{"compound": "Rh₂NiAl₃", "space_group": "#123", "method": "HSE06 hybrid DFT", "theoretical band gap [eV]": 0.00}
{"compound": "Ba₂GaAsP(100) surface", "space_group": "#59", "system": "6.4 Å thick", "method": "r2SCAN meta-GGA", "density of states within about 0.2 eV of the Fermi level [states/eV per atom]": 0.363}
{"compound": "ordered In₀.₂₅Ga₀.₇₅P₀.₅Sb₀.₅", "space_group": "#115", "system": "germanium incorporated on the gallium sublattice (next to 4 Sb), 1 of 12 replaced", "method": "DFT-LDA", "theoretical gap between filled and empty levels [eV]": 0.000}
{"compound": "IrGe₄", "space_group": "#152", "system": "silver incorporated on the germanium sublattice (site 1 of 3), 1 of 24 replaced", "method": "r2SCAN meta-GGA", "density of states within about 0.4 eV of the Fermi level [states/eV per atom]": 0.250}
{"compound": "Na2CdSTe", "space_group": "P3m1", "system": "(11-20) surface, 6.8 Å film", "method": "DFT-LDA", "ionization potential [eV]": 4.98}
{"compound": "Ti₅Se₄", "space_group": "#87", "system": "lead incorporated on the titanium sublattice (7-fold site), 1 of 15 replaced", "method": "r2SCAN meta-GGA", "substitution energy [eV]": 3.61}
{"compound": "Al₂SeSTe", "space_group": "#9", "method": "GGA-PBEsol", "remark": "doubtful: two programs disagree under PBEsol", "volume [Å³ per atom]": 26.4}
{"compound": "RuPt₄Pd", "space_group": "#123", "method": "HSE12", "remark": "doubtful: the cells may be in different spin or electronic states, so their differences needn't come from the stated change", "volume [Å³ per atom]": 14.7}
{"compound": "Hf₄ZnInN₂", "space_group": "#187", "system": "aluminum incorporated on the zinc sublattice, 1 of 4 replaced", "method": "MACE-MPA-0 (machine-learned potential)", "substitution energy [eV]": -0.24}
{"compound": "V₃N₂(0001) surface", "space_group": "#167", "system": "9.4 Å thick", "method": "HSE06 hybrid DFT", "theoretical band gap [eV]": 0.00}
{"compound": "GeSb4STe6", "space_group": "P-3m1", "system": "Pb substituting for Sb (next to 6 Te), 1 in 12", "method": "rVV10", "substitution energy [eV]": -0.18}
{"compound": "Hf4Ti2Al3C3", "space_group": "C2/c", "system": "B substituting for C (site 2 of 2), 1 in 6", "method": "HISS", "density of states within about 0.4 eV of the Fermi level [states/eV per atom]": 0.280}